DFT results

Compound & Symmetry & Theory & Result & observed \\
\hline
CoP2O6 & C2/c & r²SCAN+U & calculated smallest direct gap 3.71 eV & - \\
Zn2BeO3 & Cmc2_1 & DFT-HSE06 & calculated smallest direct gap 3.94 eV; density 5.26 g/cm3; energy relative to the most stable decomposition products 28 meV/atom & - \\
SrCu2O2 & I4_1/amd & DFT-HSE06 & calculated smallest direct gap 3.23 eV; calculated Eg^SOC 3.17 eV; density 5.54 g/cm3; energy relative to the most stable decomposition products -8 meV/atom & band gap = 3.3 eV (tetragonal, direct), band gap = 3.2 eV (p-type), density = 5.54 g/cm³ (single crystal, X-ray density, X-ray diffraction) \\
ScTe5 & P2_1/c & DFT-HSE06 & calculated smallest direct gap 0.94 eV & - \\